Relaxed structures from a DFT study of a Si vacancy near the interface of SiO2 on the polar faces of 4H-SiC (model 4)

They can include metastable forms and reference structures, such as a clean host or a free molecule. Learned potentials proposed many of the starting structures, and made any amorphous part.

A periodic cell (C92H8O62Si117, charge -4), relaxed in r2SCAN:
279
Lattice="11.0972 0 0 -0.4268 11.089 0 -0.2095 -0.4619 25.8273" pbc="T T T"
C 8.877 4.117 0.646
C 10.207 9.213 0.561
C 1.64 0.389 0.712
C 9.726 1.118 0.709
C 6.707 1.913 0.685
C 0.758 3.329 0.703
C -0.055 6.274 0.75
C 7.172 9.957 0.692
C 4.176 10.658 0.739
C 3.763 2.564 0.831
C 5.913 4.711 0.821
C 2.946 5.521 0.768
C 8.039 7.028 0.795
C 5.065 7.731 0.827
C 2.177 8.548 0.763
Si 6.314 0.142 1.282
Si 8.445 2.362 1.322
Si 1.674 6.771 1.317
Si 9.766 7.515 1.332
Si 0.81 9.741 1.349
Si 8.913 10.46 1.286
Si 3.344 0.833 1.415
Si 0.338 1.605 1.361
Si 2.478 3.809 1.379
Si 10.592 4.569 1.361
Si 7.619 5.302 1.393
Si 4.636 6.004 1.386
Si 6.762 8.234 1.407
Si 5.435 3.049 1.536
Si 3.832 8.964 1.544
C 6.352 0.123 3.174
C 0.351 1.602 3.211
C 8.461 2.348 3.216
C 10.596 4.556 3.237
C 1.658 6.775 3.194
C 9.763 7.523 3.223
C 0.796 9.72 3.221
C 8.912 10.457 3.188
C 3.351 0.836 3.273
C 2.486 3.803 3.259
C 7.62 5.291 3.27
C 4.651 6.012 3.271
C 6.772 8.252 3.274
C 5.47 3.054 3.356
C 3.806 8.978 3.351
Si 9.755 1.104 3.861
Si 6.769 1.816 3.909
Si 3.748 2.549 3.937
Si 0.777 3.311 3.889
Si 8.901 4.057 3.889
Si 5.915 4.792 3.928
Si 2.918 5.539 3.887
Si -0.045 6.293 3.869
Si 8.061 7.027 3.891
Si 5.07 7.749 3.939
Si 10.199 9.242 3.874
Si 7.196 9.99 3.87
Si 1.644 0.353 3.95
Si 2.076 8.497 3.965
Si 4.212 10.713 3.981
C 1.536 0.462 5.716
C 2.042 8.358 5.729
C 10.194 9.24 5.748
C 4.361 10.751 5.741
C 9.717 1.102 5.751
C 6.775 1.858 5.788
C 3.771 2.559 5.792
C 0.781 3.347 5.765
C 8.899 4.056 5.769
C 5.923 4.795 5.795
C 2.944 5.515 5.764
C -0.085 6.28 5.753
C 8.053 7.016 5.771
C 5.073 7.748 5.794
C 7.225 9.965 5.76
Si -0.014 -0.109 6.361
Si 8.037 0.607 6.391
Si 5.044 1.286 6.395
Si 2.049 2.032 6.374
Si 10.185 2.815 6.383
Si 7.203 3.556 6.404
Si 4.198 4.279 6.386
Si 1.215 5.059 6.365
Si 9.336 5.78 6.38
Si 6.335 6.53 6.405
Si 3.318 7.302 6.374
Si 0.421 8.03 6.367
Si 8.5 8.756 6.377
Si 5.46 9.518 6.386
C -0.063 -0.116 8.279
C 8.049 0.608 8.308
C 5.072 1.343 8.312
C 2.067 2.102 8.283
C 10.181 2.82 8.304
C 7.206 3.561 8.315
C 4.213 4.295 8.278
C 1.219 5.047 8.267
C 9.328 5.778 8.285
C 6.337 6.519 8.3
C 3.357 7.259 8.284
C 0.364 8.008 8.284
C 8.477 8.746 8.286
C 5.5 9.484 8.31
C 2.511 10.23 8.449
Si 1.694 0.341 8.851
Si 9.76 1.085 8.918
Si 6.763 1.83 8.925
Si 3.779 2.563 8.874
Si 0.8 3.324 8.896
Si 8.916 4.056 8.92
Si 5.91 4.788 8.898
Si 2.934 5.538 8.865
Si -0.05 6.285 8.871
Si 8.042 7.018 8.881
Si 5.047 7.771 8.895
Si 2.096 8.553 8.851
Si 10.195 9.255 8.872
Si 7.195 9.974 8.917
Si 4.161 10.692 8.894
C 1.642 0.409 10.787
C 6.778 1.842 10.85
C 3.788 2.57 10.772
C 0.786 3.341 10.822
C 8.918 4.063 10.847
C 5.907 4.783 10.802
C 2.934 5.508 10.757
C -0.055 6.268 10.768
C 8.036 7.014 10.77
C 5.056 7.762 10.82
C 2.075 8.471 10.797
C 10.188 9.257 10.78
C 7.211 9.981 10.849
C 9.744 1.095 10.855
C 4.233 10.707 10.879
Si 9.765 7.517 11.323
Si 0.823 9.759 11.344
Si 3.36 0.867 11.416
Si 0.367 1.605 11.414
Si 5.463 3.052 11.431
Si 2.521 3.781 11.402
Si 7.609 5.288 11.406
Si 4.62 6.028 11.383
Si 1.667 6.751 11.354
Si 6.77 8.255 11.42
Si 6.348 0.115 11.48
Si 8.48 2.341 11.479
Si 10.626 4.583 11.476
Si 3.753 8.981 11.459
Si 8.918 10.446 11.495
C 1.697 6.688 13.216
C 9.755 7.51 13.155
C 0.849 9.801 13.213
C 0.343 1.618 13.294
C 2.632 3.666 13.323
C 7.572 5.276 13.308
C 4.604 6.028 13.275
C 6.779 8.246 13.333
C 6.358 0.123 13.406
C 3.4 1.031 13.362
C 8.463 2.36 13.426
C 5.314 3.011 13.369
C 10.648 4.607 13.513
C 3.738 8.975 13.479
C 8.923 10.416 13.568
C 3.775 2.574 13.794
Si 8.102 7.019 13.813
Si 1.669 0.42 13.863
Si 5.816 4.772 13.885
Si 2.933 5.458 13.862
Si 0.004 6.475 13.941
Si 5.085 7.711 13.925
Si 1.907 8.426 13.929
Si 10.354 9.109 13.942
Si 9.777 1.11 14.007
Si 6.731 1.86 14
Si 0.859 3.289 13.961
Si 8.868 4.111 14.015
Si 4.187 10.758 13.963
Si 7.142 9.94 14.064
H 3.759 2.593 14.888
C 0.379 8.014 15.166
O 8.416 6.983 15.444
O 1.499 0.452 15.531
O 5.659 4.887 15.532
O 2.83 5.422 15.514
O 0.887 3.037 15.626
O 5.36 7.499 15.559
O 4.239 10.689 15.628
O 10.046 1.221 15.659
O 6.914 1.928 15.651
O 8.611 4.346 15.66
O 6.761 9.856 15.714
Si 0.469 1.549 16.163
H 0.383 8.079 16.247
Si 8.447 5.744 16.481
Si 5.607 6.197 16.497
Si 5.436 10.213 16.605
Si 2.896 5.497 17.108
Si 6.706 1.842 17.233
O 7.037 6.011 17.308
O 9.766 5.753 17.421
O 1.443 6.108 17.537
O 4.309 6.251 17.487
O 6.235 0.352 17.593
O 5.506 2.858 17.6
O 0.57 1.472 17.765
O 4.846 9.198 17.763
O 3.172 4.115 17.918
O 7.998 2.025 18.22
Si -0.028 6.221 18.226
O -0.352 7.777 18.579
Si 4.452 3.444 18.661
O 10.487 10.395 19.141
Si 0.233 0.888 19.22
Si 4.574 9.632 19.309
O 3.932 -0.249 19.473
O 3.733 2.299 19.502
O 0.05 5.261 19.554
Si -0.026 8.965 19.623
O 5.379 4.327 19.683
O 10.105 1.784 19.813
Si 8.483 1.969 19.778
O 1.576 9.031 19.76
O 5.959 9.994 20.003
O 1.576 0.944 20.13
Si 3.196 0.982 20.21
O 2.254 6.493 20.218
O 4.019 8.386 20.194
O 7.908 3.377 20.387
Si 2.521 8.042 20.631
O 7.945 0.759 20.729
Si 1.093 5.48 20.758
Si 6.427 3.894 20.86
O 8.254 9.279 20.938
O 10.571 8.505 21.091
Si 7.058 10.339 21.096
O 1.823 4.177 21.384
O 5.785 2.598 21.574
O 8.579 6.758 21.726
O 3.638 1.093 21.771
Si 9.154 8.269 21.82
O 6.547 5.149 21.862
O 0.407 6.203 22.028
O 2.14 8.227 22.203
Si 4.569 2.171 22.538
O 6.539 10.068 22.602
Si 7.495 6.106 22.759
O 3.784 3.53 22.936
Si 2.434 4.382 22.902
Si 1.39 7.047 23.056
O 2.614 5.964 23.288
O 6.622 7.379 23.345
O 9.183 8.582 23.411
Si 6.226 8.942 23.751
O 5.21 1.553 23.882
O 8.247 5.167 23.872
O 4.62 9.037 23.93
O 7.637 2.562 24.033
O 1.435 3.932 24.046
O 2.961 -0.355 24.133
O 1.009 1.436 24.102
O 10.11 3.233 24.082
O -0.025 10.07 24.067
O 0.301 7.478 24.159
Si 8.65 3.72 24.602
Si 10.364 8.703 24.553
Si 1.472 0.006 24.706
Si 0.464 2.839 24.708
Si 6.272 2.283 24.888
Si 3.455 9.623 24.899
O 7.035 9.435 25.05
O 5.743 3.846 25.214
O 2.435 8.323 25.178
H 9.507 0.659 25.437
H 2.795 5.056 25.508
H -0.289 5.789 25.484
H 7.791 6.571 25.533
H 3.614 2.111 25.566
H 4.797 7.27 25.562

A periodic cell (C92H8O62Si117, charge -3, net moment 1 μB), relaxed in r2SCAN:
279
Lattice="11.0972 0 0 -0.4268 11.089 0 -0.2095 -0.4619 25.8273" pbc="T T T"
C 8.882 4.113 0.646
C 10.21 9.208 0.556
C 1.647 0.384 0.708
C 9.734 1.115 0.714
C 6.713 1.911 0.683
C 0.762 3.323 0.706
C -0.05 6.269 0.749
C 7.177 9.954 0.686
C 4.182 10.654 0.733
C 3.77 2.564 0.828
C 5.919 4.709 0.819
C 2.951 5.518 0.766
C 8.043 7.024 0.794
C 5.07 7.729 0.825
C 2.183 8.545 0.757
Si 6.32 0.14 1.272
Si 8.45 2.361 1.316
Si 1.679 6.768 1.309
Si 9.769 7.51 1.324
Si 0.811 9.733 1.329
Si 8.917 10.454 1.278
Si 3.354 0.83 1.396
Si 0.348 1.599 1.353
Si 2.484 3.807 1.372
Si 10.595 4.564 1.355
Si 7.625 5.298 1.389
Si 4.641 6.001 1.381
Si 6.766 8.231 1.401
Si 5.443 3.047 1.531
Si 3.837 8.961 1.535
C 6.356 0.122 3.17
C 0.361 1.593 3.221
C 8.47 2.344 3.215
C 10.602 4.55 3.237
C 1.661 6.773 3.19
C 9.766 7.518 3.221
C 0.796 9.713 3.209
C 8.914 10.453 3.186
C 3.359 0.837 3.263
C 2.492 3.803 3.257
C 7.625 5.288 3.269
C 4.655 6.011 3.269
C 6.775 8.25 3.272
C 3.807 8.979 3.347
C 5.477 3.052 3.355
Si 1.658 0.339 3.879
Si 9.755 1.096 3.854
Si 6.775 1.814 3.904
Si 3.757 2.554 3.929
Si 0.786 3.312 3.882
Si 8.905 4.054 3.887
Si 5.92 4.792 3.925
Si 2.923 5.541 3.882
Si -0.041 6.288 3.864
Si 8.062 7.023 3.888
Si 5.073 7.748 3.935
Si 2.077 8.491 3.948
Si 10.195 9.235 3.866
Si 7.196 9.986 3.865
Si 4.222 10.714 3.967
C 1.509 0.486 5.694
C 9.74 1.097 5.749
C -0.082 6.268 5.75
C 2.025 8.381 5.72
C 10.185 9.229 5.747
C 4.342 10.766 5.733
C 6.789 1.857 5.785
C 3.782 2.57 5.79
C 0.788 3.325 5.763
C 8.905 4.053 5.769
C 5.926 4.798 5.793
C 2.94 5.527 5.762
C 8.051 7.013 5.769
C 5.068 7.756 5.792
C 7.217 9.969 5.758
Si 8.041 0.604 6.398
Si 5.057 1.296 6.399
Si 2.083 2.074 6.407
Si 10.185 2.815 6.394
Si 7.207 3.559 6.409
Si 4.205 4.297 6.389
Si 1.22 5.056 6.371
Si 9.334 5.777 6.384
Si 6.332 6.534 6.408
Si 3.314 7.317 6.376
Si 0.411 8.019 6.37
Si 8.484 8.749 6.381
Si 5.449 9.524 6.388
Si 10.616 10.945 6.394
C -0.065 -0.117 8.288
C 8.049 0.611 8.309
C 5.072 1.349 8.311
C 2.068 2.105 8.293
C 10.181 2.821 8.307
C 7.206 3.564 8.315
C 4.212 4.303 8.278
C 1.217 5.048 8.267
C 9.326 5.78 8.285
C 6.332 6.524 8.299
C 3.35 7.27 8.281
C 0.359 8.009 8.283
C 8.471 8.748 8.286
C 5.492 9.492 8.308
C 2.497 10.245 8.43
Si 1.689 0.347 8.878
Si 9.754 1.089 8.931
Si 6.763 1.835 8.932
Si 3.785 2.571 8.887
Si 0.796 3.331 8.909
Si 8.913 4.06 8.928
Si 5.91 4.794 8.903
Si 2.932 5.545 8.87
Si -0.054 6.285 8.877
Si 8.038 7.019 8.886
Si 5.043 7.776 8.899
Si 2.087 8.561 8.857
Si 10.188 9.25 8.884
Si 7.189 9.977 8.923
Si 4.155 10.701 8.9
C 1.637 0.414 10.794
C 6.776 1.845 10.849
C 3.786 2.576 10.775
C 0.784 3.345 10.824
C 8.916 4.066 10.848
C 5.904 4.787 10.802
C 2.932 5.514 10.756
C -0.057 6.272 10.768
C 8.033 7.017 10.77
C 5.051 7.767 10.819
C 2.072 8.48 10.793
C 10.183 9.259 10.783
C 7.206 9.984 10.849
C 9.741 1.098 10.857
C 4.225 10.711 10.874
Si 9.76 7.518 11.329
Si 3.358 0.872 11.425
Si 0.361 1.61 11.423
Si 5.462 3.057 11.438
Si 2.519 3.787 11.408
Si 7.606 5.291 11.411
Si 4.618 6.033 11.388
Si 1.664 6.756 11.356
Si 6.766 8.257 11.424
Si 0.818 9.762 11.352
Si 6.343 0.119 11.483
Si 8.477 2.345 11.486
Si 10.623 4.588 11.485
Si 3.75 8.985 11.465
Si 8.912 10.449 11.504
C 1.694 6.692 13.215
C 9.751 7.513 13.157
C 0.845 9.805 13.216
C 0.34 1.622 13.296
C 2.629 3.67 13.325
C 7.568 5.279 13.308
C 4.6 6.032 13.275
C 6.776 8.248 13.333
C 6.352 0.126 13.403
C 3.397 1.035 13.364
C 8.46 2.362 13.426
C 5.311 3.015 13.37
C 10.646 4.611 13.514
C 3.734 8.978 13.477
C 8.919 10.419 13.566
C 3.772 2.578 13.795
Si 8.098 7.022 13.819
Si 1.665 0.424 13.869
Si 5.813 4.776 13.89
Si 2.93 5.463 13.868
Si 0.001 6.479 13.944
Si 5.082 7.713 13.929
Si 1.903 8.429 13.933
Si 10.35 9.111 13.946
Si 9.774 1.114 14.013
Si 6.728 1.863 14.005
Si 0.856 3.293 13.967
Si 8.863 4.115 14.02
Si 4.184 10.761 13.969
Si 7.137 9.942 14.067
H 3.756 2.597 14.889
C 0.377 8.016 15.167
O 8.415 6.984 15.446
O 1.495 0.455 15.533
O 5.653 4.891 15.533
O 2.823 5.427 15.515
O 0.884 3.038 15.628
O 5.357 7.501 15.56
O 4.237 10.689 15.629
O 10.044 1.222 15.66
O 6.913 1.927 15.651
O 8.604 4.348 15.66
O 6.757 9.859 15.712
Si 0.466 1.551 16.171
H 0.381 8.079 16.248
Si 8.443 5.745 16.487
Si 5.602 6.201 16.503
Si 5.435 10.214 16.61
Si 2.891 5.498 17.113
Si 6.706 1.844 17.237
O 7.033 6.014 17.309
O 9.763 5.749 17.42
O 1.438 6.107 17.538
O 4.302 6.256 17.488
O 6.235 0.353 17.594
O 5.505 2.859 17.598
O 0.57 1.472 17.77
O 4.846 9.196 17.763
O 3.171 4.113 17.916
O 8 2.026 18.219
Si -0.032 6.217 18.23
O -0.358 7.773 18.58
Si 4.45 3.441 18.662
O 10.487 10.392 19.141
Si 0.233 0.886 19.225
Si 4.572 9.627 19.31
O 3.93 -0.254 19.472
O 3.733 2.296 19.503
O 0.046 5.255 19.555
Si -0.026 8.962 19.621
O 5.378 4.324 19.684
O 10.106 1.783 19.815
Si 8.484 1.969 19.778
O 1.577 9.023 19.755
O 5.956 9.991 20.005
O 1.576 0.94 20.134
Si 3.196 0.977 20.209
O 2.252 6.484 20.221
O 4.019 8.378 20.192
O 7.909 3.376 20.387
Si 2.52 8.034 20.626
O 7.946 0.756 20.726
Si 1.089 5.471 20.757
Si 6.428 3.891 20.858
O 8.253 9.272 20.933
O 10.574 8.502 21.092
Si 7.06 10.337 21.091
O 1.818 4.169 21.389
O 5.788 2.595 21.577
O 8.581 6.751 21.724
O 3.639 1.087 21.772
Si 9.154 8.264 21.811
O 6.547 5.143 21.866
O 0.403 6.194 22.029
O 2.139 8.222 22.2
Si 4.57 2.167 22.533
O 6.548 10.067 22.602
Si 7.497 6.102 22.755
O 3.785 3.523 22.941
Si 2.436 4.378 22.901
Si 1.39 7.04 23.047
O 2.615 5.96 23.288
O 6.63 7.374 23.351
O 9.183 8.575 23.407
Si 6.237 8.939 23.744
O 5.21 1.548 23.883
O 8.249 5.165 23.875
O 4.63 9.032 23.93
O 7.644 2.556 24.035
O 2.965 -0.359 24.132
O 1.013 1.434 24.102
O 10.115 3.231 24.086
O 1.444 3.931 24.057
O -0.025 10.067 24.068
O 0.309 7.475 24.161
Si 10.366 8.695 24.539
Si 8.654 3.719 24.595
Si 1.476 0.001 24.695
Si 0.47 2.838 24.703
Si 6.275 2.28 24.881
Si 3.463 9.618 24.889
O 7.043 9.435 25.049
O 5.747 3.842 25.215
O 2.444 8.318 25.179
H 9.522 0.659 25.442
H 2.801 5.054 25.506
H -0.283 5.785 25.483
H 7.793 6.565 25.532
H 3.623 2.116 25.563
H 4.803 7.267 25.56

A periodic cell (C92H8O62Si117, charge -2), relaxed in r2SCAN:
279
Lattice="11.0972 0 0 -0.4268 11.089 0 -0.2095 -0.4619 25.8273" pbc="T T T"
C 8.873 4.124 0.644
C 10.2 9.218 0.552
C 1.635 0.397 0.703
C 9.72 1.125 0.704
C 6.701 1.921 0.688
C 0.753 3.337 0.699
C 7.165 9.965 0.689
C 4.17 10.667 0.74
C 3.759 2.579 0.826
C 5.909 4.721 0.818
C 2.938 5.536 0.775
C -0.057 6.283 0.755
C 8.032 7.036 0.794
C 5.056 7.744 0.837
C 2.172 8.561 0.764
Si 6.305 0.153 1.27
Si 0.333 1.614 1.337
Si 8.44 2.372 1.308
Si 10.585 4.574 1.348
Si 1.669 6.788 1.314
Si 9.758 7.522 1.319
Si 0.796 9.749 1.321
Si 8.908 10.464 1.269
Si 3.339 0.846 1.387
Si 2.471 3.82 1.365
Si 7.616 5.308 1.383
Si 4.632 6.013 1.379
Si 6.756 8.242 1.4
Si 5.433 3.06 1.527
Si 3.824 8.979 1.54
C 6.341 0.132 3.188
C 0.344 1.61 3.2
C 8.461 2.352 3.212
C 10.594 4.56 3.234
C 1.651 6.79 3.21
C 9.754 7.526 3.219
C 0.781 9.728 3.206
C 8.902 10.463 3.183
C 3.345 0.853 3.258
C 2.482 3.816 3.256
C 7.616 5.297 3.267
C 4.645 6.024 3.274
C 6.763 8.26 3.276
C 5.469 3.064 3.354
C 3.791 8.996 3.364
Si 9.749 1.107 3.846
Si 1.633 0.364 3.881
Si 6.77 1.831 3.899
Si 3.749 2.57 3.921
Si 0.774 3.319 3.874
Si 8.898 4.062 3.88
Si 5.914 4.802 3.923
Si 2.917 5.549 3.88
Si -0.058 6.294 3.86
Si 8.052 7.03 3.885
Si 5.065 7.756 3.937
Si 2.056 8.517 3.932
Si 10.18 9.243 3.859
Si 7.188 9.993 3.862
Si 4.199 10.737 3.948
C 1.541 0.456 5.67
C 9.738 1.1 5.744
C -0.085 6.269 5.748
C 2 8.36 5.739
C 10.171 9.234 5.744
C 6.788 1.86 5.782
C 3.777 2.583 5.786
C 0.784 3.327 5.757
C 8.902 4.055 5.765
C 5.922 4.805 5.793
C 2.929 5.538 5.761
C 8.045 7.018 5.77
C 5.06 7.763 5.8
C 7.202 9.98 5.756
C 4.36 10.793 5.753
Si 8.046 0.61 6.401
Si 5.062 1.34 6.42
Si 2.075 2.047 6.377
Si 10.185 2.815 6.389
Si 7.206 3.568 6.41
Si 4.202 4.303 6.392
Si 1.214 5.05 6.373
Si 9.325 5.778 6.386
Si 6.333 6.533 6.413
Si 3.328 7.304 6.404
Si 0.368 8.012 6.391
Si 8.476 8.752 6.384
Si 5.46 9.51 6.418
Si -0.454 10.954 6.364
C -0.049 -0.128 8.271
C 8.059 0.606 8.308
C 5.084 1.346 8.319
C 2.08 2.089 8.274
C 10.187 2.814 8.302
C 7.211 3.561 8.314
C 4.218 4.295 8.278
C 1.223 5.038 8.267
C 9.329 5.774 8.285
C 6.338 6.519 8.302
C 3.362 7.25 8.292
C 0.363 7.997 8.291
C 8.479 8.743 8.286
C 5.511 9.481 8.319
C 2.542 10.202 8.433
Si 1.693 0.342 8.856
Si 9.768 1.082 8.925
Si 6.779 1.834 8.94
Si 3.789 2.566 8.889
Si 0.804 3.317 8.903
Si 8.921 4.052 8.93
Si 5.916 4.787 8.909
Si 2.936 5.525 8.879
Si -0.052 6.268 8.884
Si 8.045 7.013 8.891
Si 5.056 7.763 8.918
Si 2.095 8.516 8.872
Si 10.193 9.246 8.887
Si 7.209 9.973 8.934
Si 4.2 10.695 8.919
C 1.663 0.388 10.77
C 9.755 1.085 10.85
C 6.788 1.838 10.85
C 3.795 2.567 10.773
C 0.796 3.331 10.816
C 8.926 4.057 10.846
C 5.913 4.779 10.802
C 2.94 5.503 10.758
C -0.049 6.259 10.769
C 8.041 7.008 10.77
C 5.061 7.758 10.824
C 2.081 8.47 10.793
C 10.192 9.25 10.78
C 7.218 9.976 10.851
C 4.237 10.703 10.872
Si 9.768 7.508 11.331
Si 3.373 0.865 11.427
Si 0.377 1.595 11.411
Si 5.472 3.05 11.441
Si 2.528 3.776 11.411
Si 7.615 5.281 11.415
Si 4.627 6.021 11.395
Si 1.67 6.741 11.361
Si 6.778 8.248 11.431
Si 0.824 9.747 11.354
Si 6.359 0.113 11.489
Si 8.491 2.336 11.488
Si 10.632 4.573 11.487
Si 3.76 8.974 11.475
Si 8.923 10.44 11.51
C 1.704 6.684 13.213
C 9.76 7.503 13.156
C 0.855 9.795 13.211
C 0.355 1.607 13.282
C 2.639 3.661 13.323
C 7.578 5.269 13.307
C 4.609 6.023 13.276
C 6.786 8.239 13.334
C 6.362 0.117 13.401
C 3.407 1.024 13.36
C 8.472 2.352 13.423
C 5.32 3.006 13.369
C 10.657 4.599 13.511
C 3.744 8.97 13.473
C 8.929 10.409 13.561
C 3.782 2.568 13.793
Si 8.107 7.011 13.822
Si 1.676 0.413 13.871
Si 5.822 4.767 13.895
Si 2.939 5.453 13.874
Si 0.01 6.47 13.945
Si 5.093 7.703 13.934
Si 1.912 8.419 13.934
Si 10.359 9.101 13.946
Si 9.786 1.103 14.008
Si 6.739 1.855 14.009
Si 0.868 3.28 13.965
Si 8.873 4.105 14.022
Si 4.195 10.752 13.974
Si 7.146 9.933 14.071
H 3.766 2.585 14.886
C 0.387 8.007 15.165
O 8.425 6.974 15.445
O 1.503 0.443 15.529
O 5.658 4.883 15.534
O 2.824 5.421 15.515
O 6.921 1.923 15.65
O 0.894 3.023 15.619
O 5.366 7.492 15.56
O 4.247 10.679 15.628
O 10.057 1.213 15.651
O 8.613 4.34 15.657
O 6.765 9.851 15.71
Si 0.475 1.54 16.174
H 0.39 8.07 16.246
Si 8.451 5.736 16.49
Si 5.607 6.192 16.508
Si 5.444 10.207 16.616
Si 2.893 5.493 17.117
Si 6.709 1.843 17.239
O 7.04 6.005 17.308
O 9.773 5.742 17.415
O 1.441 6.105 17.537
O 4.305 6.25 17.486
O 6.248 0.349 17.59
O 5.499 2.85 17.59
O 0.574 1.465 17.769
O 4.853 9.191 17.765
O 3.172 4.107 17.914
O 7.999 2.036 18.221
Si -0.029 6.216 18.232
O -0.358 7.772 18.574
Si 4.451 3.435 18.661
O 10.482 10.392 19.141
Si 0.231 0.884 19.228
Si 4.569 9.627 19.312
O 3.924 -0.255 19.462
O 3.733 2.295 19.507
O 0.043 5.253 19.555
Si -0.03 8.962 19.618
O 5.381 4.32 19.677
O 10.107 1.787 19.813
Si 8.485 1.975 19.781
O 1.572 9.024 19.756
O 5.948 10.001 20.01
O 1.573 0.939 20.136
Si 3.193 0.974 20.207
O 2.245 6.486 20.224
O 4.016 8.378 20.193
O 7.909 3.381 20.394
Si 2.516 8.037 20.626
O 7.946 0.762 20.728
Si 1.084 5.471 20.759
Si 6.426 3.893 20.859
O 8.246 9.277 20.934
O 10.567 8.498 21.088
Si 7.056 10.345 21.092
O 1.816 4.17 21.391
O 5.786 2.599 21.582
O 8.57 6.754 21.723
O 3.639 1.081 21.771
Si 9.146 8.266 21.806
O 6.535 5.146 21.868
O 0.395 6.192 22.032
O 2.133 8.226 22.201
Si 4.564 2.166 22.53
O 6.544 10.075 22.606
Si 7.485 6.108 22.753
O 3.777 3.519 22.947
Si 2.435 4.383 22.9
Si 1.384 7.041 23.042
O 2.613 5.965 23.29
O 6.623 7.382 23.359
O 9.177 8.576 23.404
Si 6.231 8.948 23.743
O 5.201 1.55 23.886
O 8.236 5.176 23.88
O 4.624 9.038 23.939
O 7.635 2.562 24.041
O 2.958 -0.35 24.135
O 1.004 1.445 24.1
O 10.106 3.244 24.084
O 1.441 3.945 24.061
O -0.033 10.075 24.066
O 0.311 7.482 24.165
Si 10.361 8.699 24.529
Si 8.644 3.73 24.589
Si 1.466 0.011 24.687
Si 0.462 2.851 24.694
Si 6.263 2.286 24.877
Si 3.455 9.627 24.888
O 7.03 9.451 25.055
O 5.733 3.848 25.218
O 2.442 8.327 25.193
H 9.5 0.665 25.432
H 2.778 5.08 25.513
H -0.277 5.802 25.489
H 7.78 6.579 25.532
H 3.615 2.133 25.561
H 4.784 7.29 25.573
